First-principles data

| Crystal | Space group | Functional | Volume [Å³/atom] |
|---|---|---|---|
| tetragonal CSi7 | P-4m2 | PET-OMAD-S (machine-learned potential) | 17.2 |
| tetragonal Ti2HfC2N | I4mm | r²SCAN | 10.8 |